First-principles data

YPd2Si2 in I4/mmm, tetragonal; DFT (PBEsol) (remark: without LO-TO splitting); top zone-centre optical mode 452 cm^-1